Simulation summary

compound, system, functional, remark, shortest Rh–Rh bond length [Å], length of the longest rhodium–rhodium bond [Å], length of the Rh-N bond to the adsorbed species [Å]
adsorbate-free Rh(111), "surface Rh atom (bonded to 9 Rh, and to N of the adsorbate; 0.1 Å above the adsorbate-free surface's top heavy atom) beside reacted SiH(NMe2)3 (split into C6H18N3Si (on Rh) and H (on Rh)), coverage 1.01 per nm²", r2SCAN+rVV10, other products may be lower, 2.65, 2.78, 2.18